{"formula": "Ge8 Si5 Sn3", "sg": "P3m1", "case": "In-for-Si substitution (site 1 of 5), sublattice concentration 1/15", "xc": "r2SCAN", "substitutional energy [eV]": 0.13}